DFT results

With LDA (VWN), we obtain for ZrWN2 in P-3m1 a density of states within about 0.2 eV of the Fermi energy of 0.285 states/eV per atom and a mean magnitude of the group velocity on the Fermi surface of 3.980 10⁵ m/s.